Calculated properties

The band of the twist of GeH2 bonded to two Si (mixed with the wag of GeH2 bonded to two Si; 2 modes per cell) at the reacting site before the step H* + H* → H2(g) (with one atom from each of two neighbouring top atoms that aren't dimerised (GeH-H and GeH-H); each site atom also has an outer H) on H:Si(001)-2×1 (2.4 nm² cell) was studied in r2SCAN+rVV10, where its harmonic wavenumber (intensity-weighted mean) equals 573 cm-1 and its harmonic wavenumber with D in place of H equals 406 cm-1. The band of the Si-O stretch of OH bonded to Si (mixed with the motion of the slab's own bonds; one mode per cell) at the reacting site before the step O-SiH3* + H2O → O-SiH2(OH)* + H2 (earlier: SiH3(NiPr2) binds at O-H and loses NiPr2 as HNiPr2) on α-cristobalite SiO$_{2}$(101) with a single-silanol density of 4.9 nm⁻² (1.6 nm² cell) was studied in PBEsol (remark: such values missed their lab check in r2SCAN+rVV10), where its harmonic wavenumber equals 928 cm-1.